Q: What does LDA give for a Sb-for-Si substitution (Sb_Si) (next to 3 C) in GeSi3C3Sn (space group P3m1) (on 1 of 12 sublattice sites)?
A: The electronic DOS in a window of about ±0.4 eV centered on the Fermi energy is 0.182 states/eV per atom.

Q: What does PBE give for PdNi3Ge2Si2 (space group Pm)?
A: The electronic DOS in a window of about ±0.4 eV centered on the Fermi energy is 0.319 states/eV per atom.

Q: What does PBEsol give for a neutral Cu monovacancy (V_Cu) (next to 8 Cu and 4 P) in Cu6PAs (space group P4/mmm) (supercell size: 32 atoms)?
A: The electronic DOS in a window of about ±0.4 eV centered on the Fermi energy is 0.316 states/eV per atom.

Q: What does r2SCAN give for a Pb-for-In substitution (Pb_In) in inverse perovskite Sc3InN (12.5% Pb doping)?
A: The electronic DOS in a window of about ±0.4 eV centered on the Fermi energy is 0.470 states/eV per atom.

Q: What does revPBE give for the (010) face of MnP-type palladium monogermanide (5.4 Å slab)?
A: The electronic DOS in a window of about ±0.4 eV centered on the Fermi energy is 0.437 states/eV per atom.

Q: What does rSCAN give for a neutral Mo monovacancy (V_Mo) in MoAlB MAB phase (space group Cmcm) (supercell size: 30 atoms)?
A: The electronic DOS in a window of about ±0.4 eV centered on the Fermi energy is 0.296 states/eV per atom.

Task: estimate the PBEsol result for B substituting for C (site 4 of 6) in NbSi5C6 (space group P3m1) (1 in 24).
Answer: electronic DOS in a window of about ±0.4 eV centered on the Fermi energy 0.227 states/eV per atom

Task: estimate the LDA result for Au2SiPSb (space group Amm2).
Answer: electronic DOS in a window of about ±0.4 eV centered on the Fermi energy 0.389 states/eV per atom

Task: estimate the PBE result for molybdenum mononitride (MoN) (space group P6_3/mmc).
Answer: electronic DOS in a window of about ±0.4 eV centered on the Fermi energy 0.421 states/eV per atom

Q: What does optB88-vdW give for WMoN2 (space group Pmm2)?
A: The electronic DOS in a window of about ±0.4 eV centered on the Fermi energy is 0.544 states/eV per atom.

Task: estimate the PBE+D3(BJ) result for PtSSe (space group C2/m).
Answer: electronic DOS in a window of about ±0.4 eV centered on the Fermi energy 0.194 states/eV per atom

Task: estimate the PBEsol result for a P-for-Se substitution (P_Se) in rocksalt yttrium monoselenide (6.25% P doping).
Answer: electronic DOS in a window of about ±0.4 eV centered on the Fermi energy 0.493 states/eV per atom

Task: estimate the PBE result for a Cd-for-In substitution (Cd_In) (next to 1 S and 3 Te) in In2Te2S (space group Cm) (on 1 of 12 sublattice sites) (remark: doubtful).
Answer: electronic DOS in a window of about ±0.4 eV centered on the Fermi energy 0.135 states/eV per atom

Q: What does PBE give for Ag substituting for Ti in HfTiSi2 (space group Pmc21) (1 in 8)?
A: The electronic DOS in a window of about ±0.4 eV centered on the Fermi energy is 0.415 states/eV per atom.

Task: estimate the LDA result for O substituting for N in Zr3CN2 (space group P-3m1) (1 in 8).
Answer: electronic DOS in a window of about ±0.4 eV centered on the Fermi energy 0.304 states/eV per atom

Q: What does PBEsol give for Nb8Ni2SnSi (space group P422)?
A: The electronic DOS in a window of about ±0.4 eV centered on the Fermi energy is 0.861 states/eV per atom and the mixing energy relative to Nb4NiSi and Nb4NiSn in the P4/mcc structure is 24.43 meV/atom.

Q: What does revPBE+D3(BJ) give for a N-for-C substitution (N_C) in Pb2CSe2 (space group I-4m2) (on 1 of 5 sublattice sites)?
A: The electronic DOS in a window of about ±0.4 eV centered on the Fermi energy is 0.278 states/eV per atom.

Q: What does PBEsol give for a neutral Ge-on-Sn antisite defect (Ge_Sn) in SnSi2Ge3 (space group P3m1) (supercell size: 24 atoms)?
A: The electronic DOS in a window of about ±0.4 eV centered on the Fermi energy is 0.079 states/eV per atom.

Q: What does PBEsol give for Ti2V2SiGe3 (space group Fmm2)?
A: The electronic DOS in a window of about ±0.4 eV centered on the Fermi energy is 0.691 states/eV per atom and the mixing energy relative to TiVGe2 and TiVSi2 in the Pmm2 structure is 6.470 meV/atom.

Task: estimate the LDA result for a neutral Si vacancy (next to 2 Hf, 4 Si and 2 Ti) in HfTi3Si8 (space group Amm2) (36-atom cell).
Answer: electronic DOS in a window of about ±0.4 eV centered on the Fermi energy 0.303 states/eV per atom

Task: estimate the PBEsol result for a Zr-for-Ti substitution (Zr_Ti) (6-fold site) in Ti3C2Ge (space group P6_3/mmc) (on 1 of 24 sublattice sites).
Answer: electronic DOS in a window of about ±0.4 eV centered on the Fermi energy 0.300 states/eV per atom

Task: estimate the LDA result for a Ce-for-Mg substitution (Ce_Mg) in AuCu3-type MgPd3 (25% Ce doping).
Answer: electronic DOS in a window of about ±0.4 eV centered on the Fermi energy 0.724 states/eV per atom

Q: What does PBE give for MgCu2 (space group Fd-3m)?
A: The electronic DOS in a window of about ±0.4 eV centered on the Fermi energy is 0.411 states/eV per atom.

Task: estimate the PBEsol result for a Cl-for-O substitution (Cl_O) (next to 1 Ir and 2 Nb) in Ir2NbVO8 (space group Pmmm) (on 1 of 16 sublattice sites).
Answer: electronic DOS in a window of about ±0.4 eV centered on the Fermi energy 0.442 states/eV per atom, spin polarization around the Fermi energy 26.78 %, total spin magnetic moment of the cell 1.239 Bohr magnetons and maximum spin magnetic moment on a single atom 0.658 Bohr magnetons

Q: What does PBEsol give for a neutral interstitial B atom (B_i) in half-Heusler MgCuSn (supercell size: 24 atoms)?
A: The electronic DOS in a window of about ±0.4 eV centered on the Fermi energy is 0.306 states/eV per atom.

Task: estimate the LDA (VWN) result for W substituting for Hf (site 3 of 3) in Hf5ZrN6 (space group P-6m2) (20% W).
Answer: electronic DOS in a window of about ±0.4 eV centered on the Fermi energy 0.353 states/eV per atom

Task: estimate the optB88-vdW result for HfTa3O8 (space group C2/m).
Answer: electronic DOS in a window of about ±0.4 eV centered on the Fermi energy 0.464 states/eV per atom

Task: estimate the PBEsol result for PtSeTe (space group Cm).
Answer: electronic DOS in a window of about ±0.4 eV centered on the Fermi energy 0.358 states/eV per atom

Task: estimate the PBEsol result for Sn4As3P (space group Pm-3m) (remark: doubtful).
Answer: electronic DOS in a window of about ±0.4 eV centered on the Fermi energy 0.351 states/eV per atom

Task: estimate the PBE result for Ba2ZrRuO6 (space group Fm-3m).
Answer: electronic DOS in a window of about ±0.4 eV centered on the Fermi energy 0.288 states/eV per atom, spin polarization around the Fermi energy -63.99 % and maximum spin magnetic moment on a single atom 1.364 Bohr magnetons

Q: What does PBEsol give for a neutral Ge monovacancy (V_Ge) in Si4Ge3C (space group P-43m) (supercell size: 32 atoms)?
A: The electronic DOS in a window of about ±0.4 eV centered on the Fermi energy is 0.244 states/eV per atom.

Task: estimate the PBE+D3(BJ) result for SnReS4 (space group P-6m2) (remark: doubtful: the average over energy may be far from the value at the Fermi level itself, and can even change the other way).
Answer: electronic DOS in a window of about ±0.4 eV centered on the Fermi energy 0.342 states/eV per atom